DFT results

Formula; Symmetry; Theory; Shear modulus μ [GPa]; Young modulus [GPa]; ν; Density ρ [g/cm3]; Hydrostatic bulk modulus [GPa]; Elastic anisotropy index Aᵁ
ZnIn₂GeO₆; R3; r2SCAN; 65.1; 171; 0.31; 6.88; 146; 0.95
Ti₂WGe₂; P4/mbm; r2SCAN; 88.2; 227; 0.29; 9.12; 174; 1.3
DyCu₃Ga₂; P6/mmm; r2SCAN; 56.2; 145; 0.29; 8.76; 113; 0.20
TiCu4; Pnma; r2SCAN; 57.2; 153; 0.34; 8.13; 160; 0.70
NiPd₃Ge₄; Pm; r2SCAN; 55.2; 146; 0.33; 8.98; 139; 1.2
Y₃RhIn₃Ge₂; P6̄2m; r2SCAN; 58.9; 145; 0.23; 7.24; 90.2; 0.20
TaRhSi; Pnma; r2SCAN; 132; 337; 0.28; 11.9; 255; 0.26
Ca2Pd3P; R-3m; r2SCAN; 33.4; 90.2; 0.35; 6.64; 102; 1.0